DFT results

* La<sub>5</sub>Ir<sub>2</sub> (C2/c, No. 15), 193Ir Mössbauer spectrum: r2SCAN isomeric shift of iridium referred to Ir metal 2.82 mm/s
* VCoNiIr (Pmmm), 193Ir Mössbauer spectrum: r2SCAN isomeric shift of iridium referred to Ir metal 1.46 mm/s
* MgIrSi (Pnma), 193Ir Mössbauer spectrum: r2SCAN isomeric shift of iridium referred to Ir metal 0.51 mm/s
* IrAl3 (P42/mnm), 193Ir Mössbauer spectrum: r2SCAN isomeric shift of iridium referred to Ir metal 0.28 mm/s
* double perovskite NaNd<sub>2</sub>IrO<sub>6</sub>, 193Ir Mössbauer spectrum: r2SCAN isomeric shift of iridium referred to Ir metal 0.04 mm/s
* MnIrPt<sub>6</sub> (C2/m, No. 12), 193Ir Mössbauer spectrum: r2SCAN isomeric shift of iridium referred to Ir metal -0.75 mm/s
* Rh<sub>2</sub>IrAl<sub>8</sub> (Cm, No. 8), 193Ir Mössbauer spectrum: r2SCAN isomeric shift of iridium referred to Ir metal 0.37 mm/s
* BiCrIrO6 (P42nm), 193Ir Mössbauer spectrum: r2SCAN isomeric shift of iridium referred to Ir metal -0.66 mm/s
* La<sub>8</sub>Ni<sub>2</sub>Ir (C2/m, No. 12), 193Ir Mössbauer spectrum: r2SCAN isomeric shift of iridium referred to Ir metal 3.76 mm/s
* TiTaFeIr (F-43m, No. 216), 193Ir Mössbauer spectrum: r2SCAN isomeric shift of iridium referred to Ir metal 2.24 mm/s, quadrupolar splitting for Ir 0.00 mm/s
* La<sub>2</sub>Ir (P4<sub>2</sub>/mnm, No. 136), 193Ir Mössbauer spectrum: r2SCAN isomeric shift of iridium referred to Ir metal 3.69 mm/s
* FeTiIrO6 (P-31c), 193Ir Mössbauer spectrum: r2SCAN isomeric shift of iridium referred to Ir metal -0.23 mm/s
* Mo<sub>2</sub>IrPt (Pmm2, No. 25), 193Ir Mössbauer spectrum: r2SCAN isomeric shift of iridium referred to Ir metal 0.98 mm/s
* Y<sub>2</sub>FeRh<sub>2</sub>Ir<sub>2</sub>B<sub>4</sub> (Fmmm, No. 69), 193Ir Mössbauer spectrum: r2SCAN isomeric shift of iridium referred to Ir metal 0.02 mm/s
* YZrIr (Pnma), 193Ir Mössbauer spectrum: r2SCAN isomeric shift of iridium referred to Ir metal 2.39 mm/s
* LaYIr2P2O2 (P4mm), 193Ir Mössbauer spectrum: r2SCAN isomeric shift of iridium referred to Ir metal -0.45 mm/s
* RhIr<sub>2</sub>Al<sub>8</sub> (Immm, No. 71), 193Ir Mössbauer spectrum: r2SCAN isomeric shift of iridium referred to Ir metal 0.69 mm/s
* Y<sub>2</sub>NiIrIn<sub>4</sub> (Amm2, No. 38), 193Ir Mössbauer spectrum: r2SCAN isomeric shift of iridium referred to Ir metal 0.01 mm/s
* Sr<sub>6</sub>RhIr (C2/m, No. 12), 193Ir Mössbauer spectrum: r²SCAN+rVV10 isomeric shift of iridium referred to Ir metal 2.77 mm/s
* Sr<sub>2</sub>SnIrO<sub>6</sub> (P2<sub>1</sub>/c, No. 14), 193Ir Mössbauer spectrum: r2SCAN isomeric shift of iridium referred to Ir metal -1.38 mm/s
* Ca<sub>3</sub>Ir (Cmcm, No. 63), 193Ir Mössbauer spectrum: r²SCAN+rVV10 isomeric shift of iridium referred to Ir metal 2.21 mm/s
* Ba3Ir2Zn7 (I4/mmm), 193Ir Mössbauer spectrum: r2SCAN isomeric shift of iridium referred to Ir metal 0.50 mm/s
* IrPd3Pt4 (I4/mmm), 193Ir Mössbauer spectrum: r2SCAN isomeric shift of iridium referred to Ir metal -0.41 mm/s
* PdIrBr<sub>6</sub> (C2/m, No. 12), 193Ir Mössbauer spectrum: r²SCAN+rVV10 isomeric shift of iridium referred to Ir metal -1.33 mm/s